We ran transition-state theory on rev-vdW-DF2//r²SCAN+rVV10 on WOCl4 adsorbed on a full inhibitor layer of butanethiol (bound by BuSH → C4H9* + S* + ½ H2; 2.7 per nm²) on clean W(110) surface (1.48 nm² supercell) (remark: not checked against measurements; each molecule is taken to wait as the bound ion; the adsorbed precursor is ionized, so this holds only at about one per cell; with estimated vibrations) and found that its Arrhenius activation energy of molecular desorption (400 °C) is 1.22 eV, its log10 of the rate constant of molecular desorption in s⁻¹ (250 °C) is 4.9, its log10 of the rate constant of molecular desorption in s⁻¹ (400 °C) is 7.6 and its log10 of the rate constant of molecular desorption in s⁻¹ (550 °C) is 9.2.
When butylphosphonic acid adsorbed on amorphous SiO2 with 4.1 OH per nm² (1.45 nm² cell) is calculated with transition-state theory on ωB97M-V//r²SCAN+rVV10 (remark: not checked against measurements; one patch of a glass that a learned potential made; the slab has a lower form), the Arrhenius activation energy of molecular desorption (250 °C) is 1.49 eV, the log10 of the rate constant of molecular desorption in s⁻¹ (150 °C) is 2.9, the log10 of the rate constant of molecular desorption in s⁻¹ (250 °C) is 6.3, the log10 of the rate constant of molecular desorption in s⁻¹ (350 °C) is 8.6 and the log10 of the rate constant of molecular desorption in s⁻¹ (450 °C) is 10.2.
We ran transition-state theory on HSE06-D3(BJ)//r²SCAN+rVV10 on tetrakis(ethylmethylamido)hafnium adsorbed on a full inhibitor layer of butylphosphonic acid (bound by BuPO3H2 + OH* → PC4H10O3* + H2O; 3.3 per nm²), less one molecule per cell, on amorphous HfO2 with 6.7 OH per nm² (1.19 nm² cell) (remark: not checked against measurements; one patch of a glass that a learned potential made; with estimated vibrations) and found that its Arrhenius activation energy of molecular desorption (250 °C) is 1.42 eV, its log10 of the rate constant of molecular desorption in s⁻¹ (150 °C) is 3.5, its log10 of the rate constant of molecular desorption in s⁻¹ (250 °C) is 6.8 and its log10 of the rate constant of molecular desorption in s⁻¹ (350 °C) is 9.0.
We ran transition-state theory on optB88-vdW//r²SCAN+rVV10 on dicarbonyl(cyclopentadienyl)(ethyl)ruthenium adsorbed on a full inhibitor layer of acetylacetone (enol) (bound by Hacac + NH2* → C5H7O2* + NH3; 3.4 per nm²) on amorphous Si3N4 with 4.3 NH2 and 4.3 NH per nm² (1.16 nm² cell) (remark: not checked against measurements; one patch of a glass that a learned potential made; the slab has a lower form; with estimated vibrations) and found that its Arrhenius activation energy of molecular desorption (250 °C) is 0.72 eV, its log10 of the rate constant of molecular desorption in s⁻¹ (150 °C) is 9.4, its log10 of the rate constant of molecular desorption in s⁻¹ (250 °C) is 11.0 and its log10 of the rate constant of molecular desorption in s⁻¹ (350 °C) is 12.1.
We ran transition-state theory on HSE06-D3(BJ)//r²SCAN+rVV10 on bis(tert-butylimido)bis(dimethylamido)molybdenum adsorbed on a full inhibitor layer of butylphosphonic acid (bound by BuPO3H2 + OH* → PC4H10O3* + H2O; 5.4 per nm²), less one molecule per cell, on amorphous Al2O3 film surface with an areal OH density of 7.2/nm² (1.11 nm² supercell) (remark: not checked against measurements; crowded by its periodic images; one patch of a glass that a learned potential made; the reference layer relaxed to a lower form; the slab has a lower form; with estimated vibrations) and found that its Arrhenius activation energy of molecular desorption (250 °C) is 0.77 eV, its log10 of the rate constant of molecular desorption in s⁻¹ (150 °C) is 10.5 and its log10 of the rate constant of molecular desorption in s⁻¹ (250 °C) is 12.3.
We ran transition-state theory on rev-vdW-DF2//r²SCAN+rVV10 on MoO2Cl2 adsorbed on a full inhibitor layer of butylphosphonic acid (bound by BuPO3H2 + OH* → PC4H10O3* + H2O; 3.4 per nm²), less one molecule per cell, on amorphous TiO2 film surface with an areal OH density of 4.1/nm² (1.46 nm² supercell) (remark: not checked against measurements; one patch of a glass that a learned potential made; the reference layer relaxed to a lower form; with estimated vibrations) and found that its Arrhenius activation energy of molecular desorption (400 °C) is 0.75 eV, its log10 of the rate constant of molecular desorption in s⁻¹ (250 °C) is 10.6 and its log10 of the rate constant of molecular desorption in s⁻¹ (400 °C) is 12.3.
When bis(ethylcyclopentadienyl)ruthenium adsorbed on a full inhibitor layer of 3-hexyne (bound by hexyne → C6H9* + ½ H2; 3.2 per nm²) on bare Ru(0001) (1.57 nm² cell) is calculated with transition-state theory on optB88-vdW//r²SCAN+rVV10 (remark: not checked against measurements; with estimated vibrations), the Arrhenius activation energy of molecular desorption (250 °C) is 0.81 eV, the log10 of the rate constant of molecular desorption in s⁻¹ (150 °C) is 8.6, the log10 of the rate constant of molecular desorption in s⁻¹ (250 °C) is 10.4 and the log10 of the rate constant of molecular desorption in s⁻¹ (350 °C) is 11.7.
We ran transition-state theory on r²SCAN+rVV10 on dicarbonyl(methylcyclopentadienyl)(nitrosyl)molybdenum adsorbed on a full inhibitor layer of acetic acid (bound by AcOH → C2H3O* + O* + ½ H2; 3.9 per nm²), less one molecule per cell, on clean Mo(110) surface (1.54 nm² supercell) (remark: not checked against measurements; with estimated vibrations) and found that its Arrhenius activation energy of molecular desorption (250 °C) is 2.77 eV, its log10 of the prefactor of molecular desorption in s⁻¹ (250 °C) is 21.4, its log10 of the rate constant of molecular desorption in s⁻¹ (150 °C) is -11.6, its log10 of the rate constant of molecular desorption in s⁻¹ (250 °C) is -5.3 and its log10 of the rate constant of molecular desorption in s⁻¹ (350 °C) is -1.1.